| Formula | Symmetry | Case | Functional | Remark | Result | observed |
|---|---|---|---|---|---|---|
| KNaGdTaO5 | No. 129 | (100) facet, 5.6 Å film | HISS | - | electron affinity 1.74 eV | - |
| Pd3Sn | No. 139 | (100) facet, 8.1 Å film | rev-vdW-DF2 | - | density of states within about 0.2 eV of the Fermi level 0.514 states/eV per atom | - |
| Ba2HfZrS6 | No. 99 | - | SevenNet-l3i5 (machine-learned potential) | - | volume 25.5 Å³ per atom | - |
| Ag5Ge2O6 | P-31m | neutral Ag vacancy (10-fold site), 39-atom cell | HSE06 hybrid DFT | - | density of states within about 0.4 eV of the Fermi level 0.114 states/eV per atom | - |
| NiTaO4 | No. 109 | (110) facet, 7.0 Å film | DFT (PBEsol) | - | net moment 0.17 μB per atom | - |
| MgNi | No. 194 | Va_Ni^{×}, 36-atom cell | r2SCAN meta-GGA | - | density of states within about 0.4 eV of the Fermi level 0.695 states/eV per atom | - |
| BeH2O2 | P212121 | Se substituting for O (site 2 of 2), 1 in 16 | MS-B86bl | - | calculated widest gap near the Fermi level 4.452 eV; calculated gap between filled and empty levels 4.452 eV | - |
| Pb8SeS5Te2 | No. 42 | - | EV93 | doubtful: the cell's symmetry or starting geometry may have kept it from a lower structure | calculated band gap 0.94 eV | - |
| MgTi2Pt2 | P4/mbm | (100) surface, 3.8 Å film | HSE12s | - | work function 3.98 eV | - |
| H6CdI2C2N2O2 | No. 2 | Ar_i^{×}, 30-atom cell | RS-DDH | - | calculated widest gap near the Fermi level 5.215 eV; calculated gap between filled and empty levels 5.215 eV | - |
| molybdenum monoboride | - | (100) surface slab, about 8 Å thick, with Fe for the outermost Mo | DFT (PBEsol) | - | net moment 0.37 μB per atom | - |
| c-zirconium(IV) nitride | No. 220 | - | r2SCAN0 | - | calculated widest gap near the Fermi level 2.517 eV; calculated gap between filled and empty levels 2.517 eV | band gap 1.6 eV (cubic (c-Zr3N4)) |